- HfO2 (space group Pca21), Mg on Hf's site next to Si on Hf's site, charge -3, spin 1/2, about C1 symmetry, nucleus: O with 1 Si at 1.68 Å and 2 Hf at 2.17 to 2.21 Å, 1.68 Å from the atom with the most spin: DD-PBE0 on HSE06 geometries (remark: the electron may be partly the host's own) isotropic part of the ¹⁷O hyperfine tensor -69.2 MHz, ¹⁷O anisotropic HFCC A_aniso (A∥ = A_iso + 2A_aniso) -10.9 MHz, Voronoi spin population of the atom 0.068 electrons
- corundum (Al2O3), Ga_Al-C_O pair, charge +1, spin 1/2, about C1 symmetry, nucleus: O with 3 Al at 1.81 to 1.98 Å and 1 Ga at 2.08 Å, 2.56 Å from the atom with the most spin: DD-PBE0 on HSE06 geometries (remark: this charge is never the stable one) isotropic part of the ¹⁷O hyperfine tensor -20.7 MHz, ¹⁷O anisotropic HFCC A_aniso (A∥ = A_iso + 2A_aniso) -10.0 MHz, e²qQ/h for ¹⁷O 2.61 MHz, Voronoi spin population of the atom 0.056 electrons
- monoclinic ZrO2 (space group P21/c), La on Zr's site next to Si on Zr's site, charge 0, spin 1/2, about C1 symmetry, nucleus: O with 1 O at 2.13 Å and 3 Zr at 2.19 to 2.27 Å, with the most spin: PBEsol on HSE06 geometries (remark: a lower, rearranged state exists) isotropic part of the ¹⁷O hyperfine tensor -42.2 MHz, ¹⁷O anisotropic HFCC A_aniso (A∥ = A_iso + 2A_aniso) -90.5 MHz, e²qQ/h for ¹⁷O -9.00 MHz, Voronoi spin population of the atom 0.589 electrons
- ordered Hf0.5Zr0.5O2 (space group Pc), point defect Mn_Hf, polar orthorhombic phase, Hf and Zr in alternate (001) planes, charge 0, spin 3/2, about C1 symmetry, nucleus: O with 1 Mn at 1.85 Å and 2 Zr at 2.06 to 2.23 Å, 1.85 Å from the atom with the most spin: PBEsol on HSE06 geometries isotropic part of the ¹⁷O hyperfine tensor -1.67 MHz, ¹⁷O anisotropic HFCC A_aniso (A∥ = A_iso + 2A_aniso) 3.87 MHz, e²qQ/h for ¹⁷O -4.48 MHz, Voronoi spin population of the atom 0.050 electrons